The dilute limit of Pd doping in titanium tantalum carbide TiTaC2 (P4/mmm, #123) was studied in r2SCAN (remark: it replaces C; with a chemical potential of -0.82 eV for the replaced atom), where its solution energy referenced to the solute's elemental chemical potential equals 2.69 eV. Within r2SCAN, the dilute limit of W doping in intermetallic UAu2 (P6/mmm, #191) (remark: it replaces U; with a chemical potential of -1.07 eV for the replaced atom) is found to have a solution energy referenced to the solute's elemental chemical potential of 2.17 eV. A dilute zirconium-for-scandium substitution in scandium sulfide Sc5S6 (C2/m, #12) was studied in r2SCAN (remark: with a chemical potential of -2.12 eV for the replaced atom), where its solution energy referenced to the solute's elemental chemical potential equals -1.18 eV. Within r2SCAN, the dilute limit of Sc doping in thulium copper germanide TmCuGe (P63/mmc, #194) (remark: it replaces Tm; with a chemical potential of -1.49 eV for the replaced atom) is found to have a solution energy referenced to the solute's elemental chemical potential of -1.09 eV. The dilute limit of Sb doping in zirconium copper germanide ZrCuGe2 (P4/nmm, #129) was studied in r2SCAN (remark: it replaces Ge; with a chemical potential of -0.12 eV for the replaced atom), where its solution energy referenced to the solute's elemental chemical potential equals -0.06 eV. A dilute Te solute in BaNi2Ge2 (Pnma) was studied in r2SCAN (remark: it replaces Ge; with a chemical potential of -0.98 eV for the replaced atom), where its solution energy referenced to the solute's elemental chemical potential equals -1.11 eV. Within r2SCAN, the dilute limit of La doping in G-phase Zr6Co16Si7 (remark: it replaces Zr; with a chemical potential of -1.74 eV for the replaced atom) is found to have a solution energy referenced to the solute's elemental chemical potential of 0.52 eV. Within r2SCAN, the dilute limit of Sn doping in intermetallic MnGa4 (Im-3m, #229) (remark: it replaces Ga; with a chemical potential of -0.08 eV for the replaced atom) is found to have a solution energy referenced to the solute's elemental chemical potential of 0.59 eV. Within r2SCAN, a dilute Cu solute in Ru4Al3B2 (P4/mmm) (remark: it replaces Al; with a chemical potential of -1.45 eV for the replaced atom) is found to have a solution energy referenced to the solute's elemental chemical potential of 0.31 eV. Within r2SCAN, the dilute limit of Se doping in strontium nickel phosphide SrNi2P2 (I4/mmm, #139) (remark: it replaces P; with a chemical potential of -0.56 eV for the replaced atom) is found to have a solution energy referenced to the solute's elemental chemical potential of -0.55 eV. The dilute limit of Zn doping in bcc elemental chromium was studied in r2SCAN (remark: it replaces Cr), where its solution energy referenced to the solute's elemental chemical potential equals 0.45 eV, its solution enthalpy at the solid solubility limit equals 0.62 eV and its solute misfit volume equals 3.9 Å³ per solute atom. The dilute limit of As doping in C14 TaCr2 was studied in r2SCAN (remark: it replaces Cr; with a chemical potential of 0.0 eV for the replaced atom), where its solution energy referenced to the solute's elemental chemical potential equals -1.37 eV. Within r2SCAN, the dilute limit of Cu doping in intermetallic Co2FeAl (Fm-3m, #225) (remark: it replaces Co; with a chemical potential of -0.45 eV for the replaced atom) is found to have a solution energy referenced to the solute's elemental chemical potential of 0.04 eV. Within r2SCAN, a dilute oxygen-for-nitrogen substitution in Ti7SiN8 (Fm-3m, #225) (remark: with a chemical potential of -2.24 eV for the replaced atom) is found to have a solution energy referenced to the solute's elemental chemical potential of -3.90 eV. A dilute Ga solute in Pd7Se2 (P21/c) was studied in r2SCAN (remark: it replaces Se; with a chemical potential of -0.8 eV for the replaced atom), where its solution energy referenced to the solute's elemental chemical potential equals -1.78 eV. The dilute limit of Nb doping in intermetallic Ca2Zn15Ga2 (R-3m, #166) was studied in r2SCAN (remark: it replaces Ga; with a chemical potential of -0.25 eV for the replaced atom), where its solution energy referenced to the solute's elemental chemical potential equals 0.66 eV.